Computed values

Tl5AuCl4 (I4/m) by r2SCAN+rVV10 => DOS effective mass md* of the conduction band 1.2 mₑ, conduction-band effective DOS at room temperature 3.2e+19 cm⁻³, energy separation to the next conduction band 0.79 eV, valence-band hole effective mass 0.18 mₑ, valence-band density-of-states effective mass 0.92 mₑ, valence-band effective DOS at room temperature 2.2e+19 cm⁻³
MgFeV(P2O7)2 (P1) by r2SCAN+U => DOS effective mass md* of the conduction band 29 mₑ, conduction-band effective DOS at room temperature 4e+21 cm⁻³, gap to the next-higher conduction band in the same spin channel 0.00 eV, valence-band density-of-states effective mass 21 mₑ, valence-band effective DOS at room temperature 2.5e+21 cm⁻³, separation of the two highest valence bands in the VBM spin channel 0.27 eV
Eu2SF2 (P-3m1) by DFT (r2SCAN) => DOS effective mass md* of the conduction band 1.2 mₑ, conduction-band effective DOS at room temperature 3.2e+19 cm⁻³, gap to the next-higher conduction band in the same spin channel 1.83 eV, separation between Ec↑ and Ec↓ 0.39 eV, valence-band hole effective mass 28 mₑ, valence-band density-of-states effective mass 22 mₑ
Ca3AlSb3 (Pnma) by r2SCAN+rVV10 => DOS effective mass md* of the conduction band 0.52 mₑ, conduction-band effective DOS at room temperature 9.5e+18 cm⁻³, energy separation to the next conduction band 0.08 eV, valence-band hole effective mass 0.44 mₑ, valence-band density-of-states effective mass 0.73 mₑ, valence-band effective DOS at room temperature 1.6e+19 cm⁻³
MnUI6 (P-31m) by r2SCAN+U+rVV10 => DOS effective mass md* of the conduction band 6.2 mₑ, conduction-band effective DOS at room temperature 3.8e+20 cm⁻³, gap to the next-higher conduction band in the same spin channel 0.00 eV, valence-band hole effective mass 6.0 mₑ, valence-band density-of-states effective mass 5.0 mₑ, valence-band effective DOS at room temperature 2.8e+20 cm⁻³
C24H28F10N2O6 (P-1) by r2SCAN+rVV10 => DOS effective mass md* of the conduction band 2.4 mₑ, conduction-band effective DOS at room temperature 9.2e+19 cm⁻³, energy separation to the next conduction band 0.45 eV, valence-band hole effective mass 20 mₑ, valence-band density-of-states effective mass 14 mₑ, valence-band effective DOS at room temperature 1.2e+21 cm⁻³
C10H12N2O (P-1) by r2SCAN+rVV10 => DOS effective mass md* of the conduction band 4.0 mₑ, conduction-band effective DOS at room temperature 2e+20 cm⁻³, energy separation to the next conduction band 0.05 eV, valence-band hole effective mass 11 mₑ, valence-band density-of-states effective mass 8.0 mₑ, valence-band effective DOS at room temperature 5.6e+20 cm⁻³
Mn2Zr3S8 (C2/m) by DFT (r2SCAN) => DOS effective mass md* of the conduction band 1.5 mₑ, conduction-band effective DOS at room temperature 4.7e+19 cm⁻³, gap to the next-higher conduction band in the same spin channel 0.14 eV, valence-band hole effective mass 2.0 mₑ, valence-band density-of-states effective mass 3.2 mₑ, valence-band effective DOS at room temperature 1.4e+20 cm⁻³